Simulation summary

| compound | symmetry | case | method | remark | result | observed |
|---|---|---|---|---|---|---|
| Zr8CN2 | C2/m, monoclinic | (010)-oriented surface, 11.5 Å thick film | r²SCAN | - | theoretical band gap 0.00 eV | - |
| LaYRuCu | F-43m, cubic | (110)-oriented surface, 12.2 Å thick film | HSE | - | work function 2.95 eV | - |
| CuAg3Mo2Te8 | F222, orthorhombic | - | SevenNet-0 (machine-learned potential) | doubtful: it includes the strain energy of another functional's geometry | formation energy -0.06 eV per atom | - |
| Cu3SbTe4 | I-42m, tetragonal | (100)-oriented surface, 6.0 Å thick film | GGA-PBEsol | - | density of states within about 0.2 eV of the Fermi level 0.489 states/eV per atom | - |
| RbAgInCl6 | C2, monoclinic | (100)-oriented surface, 3.5 Å thick film | HSE | - | theoretical band gap 0.00 eV | - |
| KLiO | Cmce, orthorhombic | (001)-oriented surface, 9.6 Å thick film | HSEsol | - | ionization potential 4.89 eV | - |
| ordered GaAs0.5Sb0.5 | I-42d, tetragonal | (110)-oriented surface, 6.3 Å thick film | HSE | - | theoretical band gap 0.62 eV | bulk GaAs0.5Sb0.5 (alloy, F-43m): band gap = 0.81 eV |
| RhZnSb | F-43m | Si substituting for Sb, 1 in 8 | GGA-PBEsol | - | density of states within about 0.4 eV of the Fermi level 0.536 states/eV per atom | - |
| Al3B2N4P | Imm2 | - | r²SCAN | - | volume 9.7 Å³ per atom | - |
| Nb2Ni3Al | P63/mmc, hexagonal | - | r²SCAN | - | density 8.094 g/cm³; mean distance to the nearest neighbour 2.502 Å; lattice constant a 4.887 Å; lattice constant c 7.714 Å; mean distance from Ni to its 12 nearest neighbours 2.626 Å | - |
| HfIrGa5 | P4/mmm | Ge substituting for Ga (12-fold site), 10% Ge | r²SCAN | - | density of states within about 0.4 eV of the Fermi level 0.346 states/eV per atom | - |
| Co2NiCuAl4 | Pmm2 | Ir substituting for Co (site 1 of 2), 1 in 8 | SG4 | - | density of states within about 0.4 eV of the Fermi level 0.406 states/eV per atom | - |